Computed values

An In atom (with a share of the trapped electrons; neighbours O at 2.15, 2.16, 2.21 and 2.23 Å; nearest metal In at 2.89 Å; 2.04 Å from the defect) at an O vacancy (charge 0; the missing O was bonded to 2 In and 1 Ga; nearest metals In at 1.9 Å, In at 2.0 Å, Ga at 2.9 Å, Zn at 3.9 Å and Zn at 4.0 Å) in low-density a-InGaZnO4 model with ρ = 5.53 g·cm⁻³ was studied in LAK on r²SCAN geometries (remark: such values missed their lab check, which had only other elements; a learned potential made the glass), where its C_Q(¹¹⁵In) equals 223 MHz and its η (EFG) equals 0.75.
The Si_i defect in ZrO2 (P4_2/nmc) was studied in HSE06 (remark: a lower state may be missing; the guest may have taken a host atom's site; the host's gap may be too narrow; this method missed its lab check), where its (0/4+) level relative to the valence band maximum equals 4.77 eV and its (0/4+) level's depth below the conduction band minimum equals 0.97 eV.
Within DD-RSH-CAM, N on S's site in 2H-WS2 (P63/mmc) is found to have a nearest-neighbor N-W distance (charge state 0) of 2.00 Å, a N off-site displacement, q = 0 of 0.53 Å, a nearest-neighbor N-W distance (charge state -1) of 2.02 Å and a N off-site displacement, q = -1 of 0.50 Å.
Within r²SCAN+rVV10, the band of the symmetric C-H stretch of CH2 bonded to two C (one mode per cell) at the reacting site after the step O-H* + Si(nPr)(OMe)3 → O-Si(nPr)(OMe)2* + MeOH on α-cristobalite SiO2(101) slab bearing 4.9 single silanols (≡Si-OH) per square nanometer of surface (simulation cell of 1.6 nm²) (remark: the product may have lower forms) is found to have a d_avg of the bonds involved in the stretching mode of 1.095 Å, a k∥ (Cartesian, interatomic, along the bond) of 29.1 eV/Å² and a relative contribution of the named vibration to the band of 79 %.
wurtzite Al0.75Sc0.25N doped with Si (6.25% of cation sites), charge-compensated by cation vacancies (2.08% of cation sites) (fully relaxed, single Al32Sc12Si3N48 SQS) was studied in HSE06, where its static k value perpendicular to the c-axis at fixed strain equals 9.10 and its ε∥(0) for E ∥ c at fixed strain equals 12.07.
Within LAK on r²SCAN geometries, Si3Ge (P-4m2) with N on 6.25% of the Ge sites (7.5×10²⁰ cm⁻³) (ordered alloy, periodic array of neutral dopants, at the undoped r2SCAN lattice, site symmetry m, no spin-orbit coupling) (remark: not checked against measurements; another form is close in energy, and other methods may prefer it; other states lie between the host-like edges) is found to have a calculated doping-induced change in the separation of the host-like conduction and valence band edges of 0.026 eV.
The Va_Si defect in beta-Si3N4 (P6_3/m) (M_tot = 2 μ_B at q = 0, M_tot = 1 μ_B at q = -1) was studied in HSE06 (remark: a real capture probably passes through an excited state; such barriers missed their lab check, and real ones can be far lower), where its non-radiative hole-capture barrier by Marcus theory, starting from charge state -1 equals 0.05 eV.
Within ωB97M(2)//PBE0-D3(BJ), the gas-phase reaction Al(dmap)(CH3)2 → Al(dmap) + C2H6 (dmap: 1-dimethylamino-2-propoxide) (remark: not checked against measurements) is found to have a ΔHr(T = 298 K) of 163.9 kJ/mol.
Within rev-vdW-DF2, the WSe2/H-WSTe heterobilayer (AbA CbC stacking, Janus layer S–W–Te, all listed bottom to top) (site order bottom to top, uppercase = anion, coherently strained layers) (remark: not checked against measurements) is found to have an electrostatic potential step Δφ across the slab (vacuum above minus below) of 1313.3 mV, a rigid-layer shear mode frequency of 12.8 cm-1 and a rigid-layer LBM frequency of 24.1 cm-1.
A Cl atom (bonded to 3 Cu of the surface; one of 2 alike) of reacted Cl2 (split into 2 × Cl (on Cu)) on clean (111) surface of copper (1.14 nm⁻² coverage) was studied in PBEsol ΔSCF on r²SCAN+rVV10 geometries (remark: not checked against measurements; other products may be lower), where its Cl 2p3/2 XPS BE shift (ref. Cl bonded to Cl in Cl2 gas, adsorbate-free surface WF added) equals -4.62 eV.
Within HSE06 + transition-state theory with r²SCAN prefactors, interstitial H in amorphous In-Ga oxide (In:Ga = 1:2) (180-atom sample no. 1) (remark: a learned potential made the glass; the activation energy is too high, to judge by measurements) is found to have a log₁₀(D / cm² s⁻¹) in charge state +1 at 100 °C of -20.5, a log₁₀(D / cm² s⁻¹) in charge state +1 at 200 °C of -16.4, a log₁₀(D / cm² s⁻¹) in charge state +1 at 300 °C of -13.7 and a log₁₀(D / cm² s⁻¹) in charge state +1 at 400 °C of -11.9.
a free-standing (010) film of 6 cation layers cut from polar orthorhombic (Pca21) Hf0.5Zr0.5O2 (polar axis c, Hf and Zr in alternate planes, with 2 × (O replaced by 2 F) on each face per 27 Å² cell) was studied in r²SCAN+rVV10 (remark: not checked against measurements; it may have no barrier to the lower form; only metastable), where its effective coordination number (ECoN) of cation layer 1, counted from the surface (average of the two surfaces) equals 6.7, its effective coordination number (ECoN) of cation layer 2, counted from the surface (average of the two surfaces) equals 6.4 and its effective coordination number (ECoN) of cation layer 3, counted from the surface (average of the two surfaces) equals 6.6.
An O atom (bonded to 1 In, 1 Ga and 1 Zn; 3.91 Å from the defect) at an O vacancy holding one H (charge -1; as H on metal; the missing O was bonded to 1 In and 2 Ga; nearest metals In at 1.6 Å, Ga at 1.7 Å, Ga at 2.0 Å, Zn at 3.4 Å and In at 3.8 Å) in amorphous In-Ga-Zn oxide (In:Ga:Zn = 1:2:1) was studied in HSE06 on r²SCAN geometries (remark: such values missed their lab check; a learned potential made the glass; metals trap two of the electrons, and in HSE06 such forms are almost never as stable as charge +1), where its ¹⁷O quadrupolar coupling constant C_Q equals 4.04 MHz.
Within RPBE//rev-vdW-DF2, Co(0001) with adsorbed OH (remark: the same calculation in rev-vdW-DF2 missed its lab check) is found to have an energy of formation from H2O(g) and H2(g) of -0.05 eV.
Within LC-ωPBE-D3(BJ)/SMD//B3LYP-D4, the aqueous cleavage of the Si-O bond of Si(OSiH3)2(NH2)-OSiH3 (a cluster model of silicon oxynitride) by acid hydrolysis with H3O⁺ (3 further explicit waters, etchant at 1 mol/L, associative path) (remark: this method missed its lab check) is found to have an activation free energy at 25 °C (largest rise from the reactants or any earlier minimum) of 29.5 kJ/mol and a log10(k_Eyring/s⁻¹) per bond at 25 °C with 1 mol/L etchant of 7.6.
Within PBEsol, cubic zinc-blende Zn0.67Mg0.33O with 8.33% of the cations substituted by Be (fully relaxed, single Zn28Mg16Be4O48 SQS) (remark: not checked against measurements) is found to have an energy relative to the wurtzite phase of 18.3 meV per formula unit.